Simulation summary

Be-doped cubic BN (10^17.1 cm⁻³) grown at 1700 °C with an anion share of 1; VASP (PBEsol with hybrid band edges); acceptor binding energy 0.378 eV
ZnTe-based alloy (CdTe fraction: 10%, dopant: Li, doping level: 10^20.7/cm³, growth temp.: 1000 °C, anion share: 1); VASP (PBEsol); acceptor binding energy 0.0452 eV
GaAs grown at 700 °C (anion share 0.5) with Mg at a doping level of 10^16.6 cm⁻³; HSE (33% exact exchange) with PBEsol spin-orbit shift; acceptor binding energy 0.0209 eV
ZnTe, doped with 10^16.7 cm⁻³ As and 10^17.4 cm⁻³ O, grown at 700 °C with anion share 0; VASP (PBEsol with hybrid band edges); acceptor binding energy 0.0495 eV; base-10 logarithm of the compensating charge per cubic centimeter 14; dopant supersaturation 0.716 eV
GaP with 35% GaAs, doped with 10^18.95 cm⁻³ Be, grown at 1000 °C with anion share 0.45; HSE (33% exact exchange) with charged-cell correction; acceptor binding energy 0.0327 eV
sample of ZnTe grown at 1000 °C (anion share 0.5) with 10^19.1 P and 10^20.7 S dopant atoms per cubic centimeter; HSE (33% exact exchange) with PBEsol spin-orbit shift; acceptor binding energy 0.0447 eV
GeO2 grown at 950 °C (anion share 1) with Al at a doping level of 10^17 cm⁻³; VASP (PBEsol); acceptor binding energy 0.112 eV
SnO2, doped with 10^18 cm⁻³ In, grown at 1000 °C with anion share 1; VASP (PBEsol with hybrid band edges); acceptor binding energy 0.237 eV
Cu2O, doped with 10^18 cm⁻³ Na and 10^20.5 cm⁻³ Ag, grown at 875 °C with anion share 1 and 10^0 bar of hydrogen, annealed at 600 °C; our DFT code (r2SCAN) (remark: hydrogen from H2 or its compound with the anion, whichever gives it the lower chemical potential); acceptor binding energy 0.145 eV; base-10 logarithm of the compensating charge per cubic centimeter 16.08; dopant supersaturation 0.0430 eV
CuScO2 doped to 10^20.7 cm⁻³ with strontium, grown at 1100 °C in 10^−2 bar of hydrogen with anion and copper shares of 1 and 0.5 respectively, and subsequently annealed at 400 °C; our DFT code (r2SCAN) (remark: hydrogen from H2 or its compound with the anion, whichever gives it the lower chemical potential); acceptor binding energy 0.256 eV
GaN grown at 1400 °C (anion share 1) with Mg at a doping level of 10^16 cm⁻³; VASP (PBEsol with hybrid band edges); acceptor binding energy 0.529 eV
AlN with 6% GaN, doped with 10^16.2 cm⁻³ Mg, grown at 950 °C with anion share 1 and 10^0 bar of hydrogen, annealed at 800 °C; VASP (PBEsol with hybrid band edges) (remark: hydrogen from H2 or its compound with the anion, whichever gives it the lower chemical potential); acceptor binding energy 1.18 eV